Calculated properties

dizirconium silicide [No. 140] by DFT (r2SCAN) -> resistivity ρ at 300 K 20.4 micro-ohm cm [observed: resistivity 49.4 μΩ cm (tetragonal)]
BaBe(BF4)F3 [No. 160] by hybrid DFT (HSE06) -> calculated energy band gap 9.38 eV